Computed values

Q: What does MACE-MPA-0+D3(BJ) (machine-learned potential) give for tetragonal hafnium oxide?
A: The ΔE relative to P21/c is 36.32 meV per atom.